First-principles data

- TaSe2, sheet: DFT-LDA N(E) within ~0.2 eV of EF 0.804 states/eV per atom